Simulation summary

B2NP (R3m) | HSE06@PBE | computed largest energy gap near the Fermi level 1.199 eV | computed occupied-unoccupied gap 1.199 eV